Simulation summary

compound	theory	remark	result
film of cubic YB6(111) on orthorhombic Ag2SO4(001)	r²SCAN+rVV10	this method failed a lab check: work of separation	work of separation 1.54 J/m²
Fd-3m ZnAl2O4(110) on P4mm BaTiO3(110), fit 2	r²SCAN+rVV10	-	work of separation 2.83 J/m²; smallest cross-interface atomic separation 1.82 angstrom; potential step due to the interface dipole 1.44 eV
film of ZrSi2-type HfGe2(010) on trigonal HfS2(0001)	r²SCAN+rVV10	this method failed a lab check: work of separation	work of separation 1.09 J/m²
film of hexagonal MoSe2(0001) on trigonal SrGeTeO6(0001)	r²SCAN+rVV10	-	work of separation 0.318 J/m²; smallest cross-interface atomic separation 3.14 angstrom; potential step due to the interface dipole 0.426 eV
film of fcc Al(111) on L12 VRh3(100), lattice match 4	r²SCAN+rVV10	-	work of separation 4.73 J/m²; smallest cross-interface atomic separation 2.38 angstrom; work function of Al minus that of VRh3 -0.673 eV
film of tetragonal YSi2(001) on δ-Ni2Si(100)	r²SCAN+rVV10	-	work of separation 3.37 J/m²; smallest cross-interface atomic separation 2.20 angstrom; work function of YSi2 minus that of Ni2Si 0.0164 eV
Mg(0001) bonded to ζ-Fe2N-type Mo2C(101)	r²SCAN+rVV10	-	work of separation 2.63 J/m²; work of adhesion (limited to the metal's work of cohesion) 1.33 J/m²; θ_c 0 degrees; equilibrium interface separation d_eq 1.84 angstrom
film of cubic BP(110) on hexagonal Si3N4(10-10)	r²SCAN+rVV10	-	work of separation 2.24 J/m²; smallest cross-interface atomic separation 1.55 angstrom; potential step due to the interface dipole -0.0655 eV
film of orthorhombic CaZrO3(001) on cubic SrZrO3(110)	r²SCAN+rVV10	-	work of separation 3.08 J/m²; smallest cross-interface atomic separation 2.09 angstrom; potential step due to the interface dipole -0.306 eV
film of tetragonal AlInAs2(100) [zincblende (110)] on cubic SrF2(110)	r²SCAN+rVV10	-	work of separation 1.09 J/m²; smallest cross-interface atomic separation 1.79 angstrom; potential step due to the interface dipole 3.04 eV
film of tetragonal PdSe(001) on tetragonal CaHI(001)	r²SCAN+rVV10	-	work of separation 0.456 J/m²; smallest cross-interface atomic separation 2.75 angstrom; potential step due to the interface dipole 0.439 eV
Pm-3m NiAl(110) on I-43m Pd16S7(110)	r²SCAN+rVV10	-	work of separation 3.07 J/m²; smallest cross-interface atomic separation 2.21 angstrom; work function of NiAl minus that of Pd16S7 -0.0150 eV
I-42d ZnCN2(110) on F-43m ZnSe(110)	r²SCAN+rVV10	-	work of separation 0.383 J/m²; smallest cross-interface atomic separation 2.06 angstrom; potential step due to the interface dipole 0.150 eV
Fm-3m Al(111) on P-6m2 LiPd(10-11)	r²SCAN+rVV10	-	work of separation 2.78 J/m²; smallest cross-interface atomic separation 2.51 angstrom; work function of Al minus that of LiPd 0.318 eV
film of cubic Ir(110) on cubic GaAs(110)	r²SCAN+rVV10	this method failed a lab check: work of separation	work of separation 3.40 J/m²
film of body-centered tetragonal In(101) on cubic LaB6(111), lattice match 2	r²SCAN+rVV10	-	work of separation 0.960 J/m²; smallest cross-interface atomic separation 2.44 angstrom; work function of In minus that of LaB6 0.129 eV
film of rhombohedral CuFeO2(01-12) on rock-salt MgO(100)	r²SCAN+rVV10	-	work of separation 1.44 J/m²; smallest cross-interface atomic separation 1.98 angstrom; potential step due to the interface dipole 1.40 eV
film of hexagonal Zr(0001) on hexagonal Pd2Si(0001)	r²SCAN+rVV10	-	work of separation 4.17 J/m²; smallest cross-interface atomic separation 2.76 angstrom; work function of Zr minus that of Pd2Si -0.143 eV
film of body-centered tetragonal In(101) on tetragonal TiAl(110), lattice match 4	r²SCAN+rVV10	-	work of separation 1.99 J/m²; smallest cross-interface atomic separation 2.85 angstrom; work function of In minus that of TiAl -0.177 eV
Im-3m Ta(110) on I4/mcm Ba3TiS5(001)	r²SCAN+rVV10	this method failed a lab check: work of separation	work of separation 1.45 J/m²
Pa-3 MgTe2(110) on F-43m BN(110), fit 2	r²SCAN+rVV10	-	work of separation 0.354 J/m²; smallest cross-interface atomic separation 2.34 angstrom; potential step due to the interface dipole -0.245 eV
film of cubic InP(110) on cubic Ag3PO4(110)	r²SCAN+rVV10	-	work of separation 1.19 J/m²; smallest cross-interface atomic separation 2.20 angstrom; potential step due to the interface dipole 0.395 eV
P21/c NdS2(100) on P-4m2 InGaP2(001) [zincblende (100)]	r²SCAN+rVV10	-	work of separation 1.01 J/m²; smallest cross-interface atomic separation 2.57 angstrom; potential step due to the interface dipole -0.184 eV
P63/mmc CrSb(0001) on R3m InSe(0001)	r²SCAN+rVV10	this method failed a lab check: work of separation	work of separation 1.66 J/m²